- MnCoNiSi [F-43m]: r2SCAN modulus of elasticity in shear 97 GPa, E-modulus 249 GPa
- K4Ag2InAlAs4 [C2/m]: r2SCAN modulus of elasticity in shear 16 GPa, E-modulus 41 GPa
- Cu3In2AlO6 [C2/m]: r2SCAN modulus of elasticity in shear 53 GPa, E-modulus 143 GPa
- CsKIn2Sb8 [P2]: r²SCAN+rVV10 modulus of elasticity in shear 10 GPa, E-modulus 26 GPa
- VWO4 [C2/m]: r²SCAN+U modulus of elasticity in shear 58 GPa, E-modulus 156 GPa
- RuZn5 [Immm]: PBEsol modulus of elasticity in shear 67 GPa, E-modulus 174 GPa
- Pa2PbC [P6_3/mmc]: r2SCAN modulus of elasticity in shear 48 GPa, E-modulus 123 GPa
- K6O2Se [P-31m]: r²SCAN+rVV10 modulus of elasticity in shear 7 GPa, E-modulus 17 GPa
- ZrOSe [P2_13]: r2SCAN modulus of elasticity in shear 55 GPa, E-modulus 145 GPa
- Sr4O3 [R-3m]: r²SCAN+rVV10 modulus of elasticity in shear 23 GPa, E-modulus 60 GPa
- LiCa4Al6Ge6 [Im-3m]: r2SCAN modulus of elasticity in shear 24.5 GPa, E-modulus 62.7 GPa
- TiPtSi [F-43m]: r2SCAN modulus of elasticity in shear 78 GPa, E-modulus 203 GPa